compound & symmetry & system & method & remark & result \\
\hline
Bi2Ti4O11 & P-1 & Se substituting for O (site 5 of 6), 1 in 22 & DFT-HSE06 & doubtful: the cells may differ in a second way, such as a distortion that only some of them made, so their differences needn't come from the stated change & cell parameter a 14.44 Å; cell parameter along the b axis 4.216 Å; c-axis lattice parameter 10.04 Å; ⟨d⟩ from the doped site to its 3 NNs 2.542 Å; change in average atomic volume 9.583 % \\
TiIr2Al8 & Immm & Au substituting for Ir, 1 in 6 & DFT-r2SCAN & - & cell parameter a 3.970 Å; cell parameter along the b axis 7.526 Å; c-axis lattice parameter 11.39 Å; ⟨d⟩ from the doped site to its 10 NNs 2.709 Å; change in average atomic volume 0.843 % \\
wurtzite boron phosphide & - & cobalt substituting for boron (Co_{B}), 1 in 24 & DFT-r2SCAN & - & cell parameter a 3.191 Å; c-axis lattice parameter 5.359 Å; ⟨d⟩ from the doped site to its 4 NNs 2.085 Å; change in average atomic volume 1.200 % \\
magnesium peroxide & #205 & boron substituting for oxygen (B_{O}), 1 in 32 & DFT-r2SCAN & - & cell parameter a 4.865 Å; mean distance between the dopant and the closest atom 1.255 Å; change in average atomic volume 1.907 % \\